crystal  symmetry  method  film extinction coefficient at 248 nm  film RI at 248 nm
rhombohedral IrDy6O12  #148  r²SCAN with the gap of HSE06, with independent particles  0.07  2.09
monoclinic Ru2Ni5  #15  r²SCAN, with independent particles  2.47  1.10
orthorhombic ordered HgTe0.25Se0.75  #31  r²SCAN+rVV10, with independent particles  1.09  1.80
popovite (Cu5O10As2)  -  r²SCAN+U with the gap of HSE06, with independent particles  0.60  2.00
monoclinic In2MnNiO6  #14  r²SCAN+U with the gap of HSE06, with independent particles  1.14  2.47
CuRh2O4  I41/amd  r²SCAN, with independent particles  0.67  1.95
ZrMn6Si6  P6/mmm  r²SCAN, with independent particles  2.30  2.83
monoclinic Zn3K2S4  #13  r²SCAN with the gap of HSE06, with independent particles  0.31  2.84